Calculated properties

CdHg2Zn2S5 (R3m) was studied in SevenNet-0 (machine-learned potential), where its lowest optical phonon frequency at Γ (imaginary shown as negative) equals 23.52 cm⁻¹.
Within DFT (r2SCAN), Nb2Ru (P-3m1) is found to have a formation enthalpy of -0.28 eV/atom.
Within DFT (PBEsol), HfTiSi (I4/mmm) is found to have an intrinsic resistivity at 300 K of 32.2 uOhm cm.
Within DFT (PBEsol), KAlSeTe (I212121) (remark: without LO-TO splitting) is found to have a highest phonon wavenumber at q = 0 (without LO–TO splitting) of 370 cm⁻¹.